First-principles data

Task: estimate the HSE06+SOC result for SnHgTl2Se4 (I-42m, No. 121).
Answer: intrinsic Seebeck coefficient at 600 K 21 μV K⁻¹ and intrinsic Seebeck coefficient at 900 K -56 μV K⁻¹

Q: What does DFT-r2SCAN give for Al2FeTi (F-43m, No. 216) (absolute temperature 600 K)?
A: The frequency ω at which the normalized cumulative κL of 100 nm grains reaches 50% is 124 cm-1 and the frequency ω at which the normalized cumulative κL of 100 nm grains reaches 90% is 197 cm-1.

Task: estimate the r2SCAN+U result for MnLi2Br4 (Cmmm, No. 65).
Answer: average phonon frequency of the Li atoms 198 cm-1, average phonon frequency of the Mn atoms 141 cm-1 and average phonon frequency of the Br atoms 98 cm-1

Task: estimate the DFT-r2SCAN result for Pb2CO3F2 (Pbcn, No. 60).
Answer: mean force-constant self-term for Pb 93 N/m, mean force-constant self-term for C 840 N/m, mean force-constant self-term for O 355 N/m and mean force-constant self-term for F 55 N/m

Q: What does DFT-r2SCAN give for Ni5Ba2Ge4 (C2/m, No. 12)?
A: The plasma frequency is 3.0 eV, the Fermi velocity vF (rms) is 0.34 ×10⁶ m/s, the logarithmic average phonon frequency ω_log is 9.3 meV, the λ-weighted rms phonon frequency √⟨ω²⟩ is 13 meV, the λ⟨ω²⟩ is 110 meV² and the median phonon energy weighted by α²F(ω)/ω is 8.9 meV.

Task: estimate the DFT-r2SCAN result for AlSrB3O7 (Cmme, No. 67) (absolute temperature 600 K).
Answer: phonon frequency at which cumulative κ_lat reaches 50% of the total 119 cm-1 and phonon frequency at which cumulative κ_lat reaches 90% of the total 578 cm-1

Q: What does r2SCAN+SOC give for electrons in LiHoS2 (R-3m)?
A: The thermoelectric power (TEP) at room temperature with doping of 1e+18 per cubic centimetre is -515 μV K⁻¹, the thermoelectric power (TEP) at room temperature with doping of 1e+19 per cubic centimetre is -319 μV K⁻¹, the thermoelectric power (TEP) at room temperature with doping of 1e+20 per cubic centimetre is -140 μV K⁻¹ and the thermoelectric power (TEP) at room temperature with doping of 1e+21 per cubic centimetre is -37 μV K⁻¹.

Q: What does r2SCAN+rVV10 and r2SCAN give for Tl3AsS3 (R3m, No. 160)?
A: The electron polaron coupling constant α is 1.15, the binding energy of the electron polaron is 22 meV, the electron polaron effective mass is 0.47 m0, the Fröhlich α (holes) is 1.41, the E_bind of the hole polaron is 28 meV and the polaronic hole mass is 0.79 m0.

Task: estimate the r2SCAN+rVV10 result for SrCaMnTe3 (Cmcm) (remark: has imaginary modes).
Answer: largest imaginary phonon frequency -20 cm-1, phonon cut-off frequency ν_max 227 cm-1 and highest Γ-point LO phonon wavenumber 227 cm-1

Q: What does DFT-HSE06 give for holes in Sm2SCl4 (C2/c)?
A: The thermoelectric power (TEP) at room temperature with doping of 1e+18 per cubic centimetre is 705 μV K⁻¹, the thermoelectric power (TEP) at room temperature with doping of 1e+19 per cubic centimetre is 507 μV K⁻¹, the thermoelectric power (TEP) at room temperature with doping of 1e+20 per cubic centimetre is 311 μV K⁻¹ and the thermoelectric power (TEP) at room temperature with doping of 1e+21 per cubic centimetre is 127 μV K⁻¹.

Q: What does DFT-r2SCAN give for GaSrH5 (Pnma, No. 62)?
A: The mean force-constant self-term for Sr is 77 N/m, the mean force-constant self-term for Ga is 277 N/m and the mean force-constant self-term for H is 77 N/m.

Task: estimate the DFT-HSE06 result for conduction-band electrons in InCu4Tb (F-43m, No. 216).
Answer: thermoelectric power (TEP) at 600 K with doping of 1e+18 per cubic centimetre 18 μV K⁻¹, thermoelectric power (TEP) at 600 K with doping of 1e+19 per cubic centimetre 10 μV K⁻¹ and thermoelectric power (TEP) at 600 K with doping of 1e+20 per cubic centimetre -46 μV K⁻¹

Q: What does DFT-r2SCAN give for MgCuAg2F6 (P21/c, No. 14) (remark: without LO-TO splitting)?
A: The highest phonon wavenumber at q = 0 (without LO–TO splitting) is 519 cm-1.

Task: estimate the DFT-r2SCAN result for langasite-type SnGa5La3O14 (remark: has imaginary modes).
Answer: largest imaginary phonon frequency -20 cm-1 and phonon cut-off frequency ν_max 756 cm-1

Q: What does DFT-HSE06 give for BiNiHo (F-43m, No. 216)?
A: The relaxation-time-normalized electrical conductivity of the undoped crystal at room temperature is 0.019 ×10¹⁸ per Ω m s, the relaxation-time-normalized electrical conductivity of the undoped crystal at 600 K is 0.80 ×10¹⁸ per Ω m s and the relaxation-time-normalized electrical conductivity of the undoped crystal at 900 K is 3.4 ×10¹⁸ per Ω m s.

Task: estimate the r2SCAN+rVV10 and r2SCAN result for Al4CdSb4S (R3m, No. 160).
Answer: maximum thickness-shear-mode (TSM) coupling coefficient k² 0.0 %, maximum clamped-film piezoelectric constant e31,f 0.08 C/m² and maximum harvesting FOM (e31,f)²/(ε_0ε_r) 0.1 GPa

Task: estimate the r2SCAN+rVV10 and r2SCAN result for YAsS3 (Ama2, No. 40).
Answer: electron polaron coupling constant α 0.798, binding energy of the electron polaron 29 meV, electron polaron effective mass 0.34 m0, Fröhlich α (holes) 1.07, E_bind of the hole polaron 40 meV and polaronic hole mass 0.67 m0

Task: estimate the r2SCAN+U result for FeRb2F5 (Pnma, No. 62).
Answer: phonon cut-off frequency ν_max 564 cm-1, highest Γ-point LO phonon wavenumber 564 cm-1, average phonon wavenumber 218 cm-1, ΘD from the first moment of the phonon DOS 417 K, width of the largest phonon bandgap 59 cm-1 and phonon zero-point energy EZP 40.5 meV/atom

Q: What does DFT-r2SCAN give for B4TeO8 (C2/c) (at 600 K)?
A: The force from third-order IFCs as % of that from second-order IFCs at classical thermal displacements is 14, the percentage contribution of four-phonon processes to the scattering of heat-carrying phonons is 9 and the percentage of lattice thermal conductivity from wave-like tunnelling is 18.

Q: What does r2SCAN+rVV10 give for HgCdS2 (Pna21) (remark: without LO-TO splitting)?
A: The highest phonon wavenumber at q = 0 (without LO–TO splitting) is 297 cm-1.

Task: estimate the r2SCAN+rVV10 and r2SCAN result for CdMg2Te3 (Cc, No. 9).
Answer: mean energy of the longitudinal polar phonons 28 meV

Task: estimate the r2SCAN+rVV10 result for SrCaCdP2 (Cmc21).
Answer: specific heat capacity at constant volume cV (T = 298 K) 0.386 J/g·K

Q: What does r2SCAN+U+rVV10 and HSE06 give for TiRbBr3 (P-1, No. 2)?
A: The strongest infrared line wavenumber is 211 cm-1, the intensity of the strongest IR band is 131 km/mol, the total intensity of the IR-active modes is 373 km/mol and the wavenumber of the highest-lying longitudinal polar phonon is 257 cm-1.

Q: What does DFT-r2SCAN give for RuBa2O2Se2 (C2/m, No. 12) (absolute temperature 600 K)?
A: The phonon frequency at which cumulative κ_lat reaches 50% of the total is 50 cm-1 and the phonon frequency at which cumulative κ_lat reaches 90% of the total is 168 cm-1.